crystal  space group  case  method  remark  result
Sr6YRh(BO3)6  R-3  (31-42) surface, ending in Sr (out of Sr2BO) over O, half a plane of O, half a plane of O, SrBO (out of Sr2BO) and SrB2O3, from the bulk band edges  HSE06  -  IP 5.91 eV
TaVW  Imma  (101) surface, ending in Ta over V and, on the other side, ending in VW2 over Ta  r2SCAN  -  average surface formation energy 3.59 J m-2; average of the principal surface stresses (mean of both faces, tension positive) 3.3 N/m
Rb3Ta(O2)4 (rubidium tetraperoxotantalate)  #121  (101) surface plane, outermost layer a half layer of Rb, subsurface O, from the bulk band edges  HSE06  -  EA -0.42 eV
MnFeCuGe2  Pmma  (100) surface, ending in half a plane of FeGe2 over MnCu  r2SCAN  -  site-projected magnetic moment of the outermost Fe atoms 2.40 μB; site-projected magnetic moment of the outermost Mn atoms 3.75 μB
GeTe  Pnma  -  r²SCAN+rVV10  -  exfoliation energy per unit area 24.5 meV Å⁻²; energy per atom required to isolate a layer from the bulk 117 meV atom⁻¹; monolayer ionization energy 4.26 eV
Hf3O8Si  #121  Cl dopant on an O site, lattice site 8i, frac. coords [0.2, 0.2, 0.42]  r²SCAN with HSE06 band edges  further charges may be stable  zero-phonon energy for hole capture at a centre of charge 0 5.51 eV; structural relaxation energy after a defect of charge 0 captures a hole 0.81 eV; avg. phonon energy (h⁺ capture at q = 0) 76 meV; lower bound on the electron–phonon coupling strength (Huang–Rhys S) for hole capture at defect charge 0 10.7; classical barrier for nonradiative hole capture in charge state 0 6.84 eV; peak emission energy Eem for hole capture at charge 0 (if radiative) 4.70 eV
BaSiSr(101) slab  #62  outermost layer Ba, subsurface Si, from the bulk band edges  r2SCAN  -  EA 2.07 eV
CoGeS  P21/c  (001) surface, ending in Ge over S, from the bulk band edges  r2SCAN  -  IP 4.87 eV